DFT results

1. La₂FePtSi₄ (lanthanum iron platinum silicide) in Amm2, no. 38: r²SCAN states at the Fermi level 0.62 per eV per atom
2. Ba-Pd-Au-Bi compound Ba₂Pd₆AuBi in R3̄, no. 148: r²SCAN mean Bader basin volume (Ba) 27.7 Å³, mean Bader basin volume (Pd) 21.2 Å³, mean Bader basin volume (Au) 22.9 Å³, mean Bader basin volume (Bi) 27.6 Å³
3. Y-Rh-Zn compound Y₄Rh₃Zn in P4/mmm, no. 123: r²SCAN volume 20.6 Å³/atom
4. La2Ir3AuGa4 in P-4m2: r²SCAN interband ε2 (0.5 eV) 69, interband ε2 (0.75 eV) 50, interband ε2 (1 eV) 32, interband ε2 (1.25 eV) 25, interband ε2 (1.5 eV) 25, interband ε2 (2 eV) 16
5. Cs₂TmTe₃O₁₂ in R3̄m, no. 166: r²SCAN (remark: 4f levels left out) net moment without 4f moments 1 μB per formula unit, magnetisation without 4f moments 0.040 T, spin polarisation at Fermi level percent without 4f moments -96
6. KTl₂NdI₆ (potassium thallium neodymium iodide) in R3, no. 146: HSE06 (remark: 4f levels left out) calculated least direct gap 3.76 eV, calculated band gap with spin-orbit coupling 3.52 eV, calculated least direct gap with spin-orbit coupling 3.57 eV
7. BaPbCd₂F₈ (barium lead cadmium fluoride) in I4̄m2, no. 119: r²SCAN electrons per atom (filled shells, Ba 5p) 5.9, band centre from the valence band top (filled shells, Ba 5p) -9.53 eV, electrons per atom (filled shells, Pb 6s) 1.9, band centre from the valence band top (filled shells, Pb 6s) -4.34 eV, electrons per atom (filled shells, Pb 6p) 0.7, band centre from the valence band top (filled shells, Pb 6p) -3.26 eV
8. La-Rh-Ag compound La₃RhAg in Cmcm, no. 63: r²SCAN unscreened plasma energy of free electrons 2.69 eV, least unscreened plasma energy over polarisations 2.18 eV, lowest plasmon 9.93 eV, plasmonic quality −ε1/ε2 at 633 nm 0.29, sunlight absorbed by an opaque piece 41 %, daylight through a 10 nm film 32 %
9. RbCu₂SnCl₈ (rubidium copper tin chloride) in P1̄, no. 2: r2SCAN+U+rVV10 volume 26.2 Å³/atom
10. Fe-Co-Al compound Fe₅Co₆Al in Immm, no. 71: r²SCAN volume 11.4 Å³/atom
11. CaHfTeO₆ in P3̄1c, no. 163: r²SCAN quadrupole coupling size (Hf) 1784 MHz, highest NQR line (Hf) 382 MHz, field gradient Vzz (Te) 1.64 ×10²¹ V/m², field gradient's asymmetry (Te) 0.00, field gradient Vzz (O) 10.1 ×10²¹ V/m², field gradient's asymmetry (O) 0.23
12. Mn-Co-Pt compound Mn₂CoPt₅ in Pbam, no. 55: r²SCAN mean Bader basin volume (Mn) 9.7 Å³, mean Bader basin volume (Co) 10.6 Å³, mean Bader basin volume (Pt) 17.3 Å³